DFT results

Task: estimate the DFT (PBEsol) result for NiAuYGe2 (space group I-4m2, No. 119).
Answer: calculated band-gap energy 0.00 eV

Task: estimate the HSE06 hybrid DFT result for AlGaIn2As4 (space group I-4, No. 82).
Answer: calculated band-gap energy 1.20 eV

Q: What does BEEF-vdW give for GaSF (space group R3m, No. 160)?
A: The calculated band-gap energy is 3.18 eV.

Q: What does HSE06+D3(BJ) give for In3TlH4Te4 (space group P1, No. 1)?
A: The calculated band-gap energy is 1.41 eV.

Q: What does DFT (PBEsol) give for Hg5S3SeTe (space group Imm2, No. 44)?
A: The calculated band-gap energy is 0.00 eV.

Task: estimate the M06-SX result for GaScN2 (space group P4/nmm, No. 129).
Answer: calculated band-gap energy 1.75 eV

Q: What does HISS give for PbK2Sb2 (space group Ibam, No. 72)?
A: The calculated band-gap energy is 0.72 eV.

Task: estimate the mBEEF result for K2IBr3 (space group C2/m, No. 12).
Answer: calculated band-gap energy 2.51 eV

Q: What does PBEsol+SOC give for MnTiTe4 (space group P-3m1, No. 164)?
A: The calculated band-gap energy is 0.00 eV.

Task: estimate the DD-r2SCANH result for MgSbSe2I (space group C2/m).
Answer: calculated band-gap energy 2.15 eV

Q: What does HSE06 hybrid DFT give for Na2YScSeS3 (space group Pm)?
A: The calculated band-gap energy is 2.76 eV.

In experiments on PtS2 (P-3m1), the band gap is 0.95 eV.
Q: What does AM05 give for PtS2 (space group Fd-3m)?
A: The calculated band-gap energy is 1.34 eV.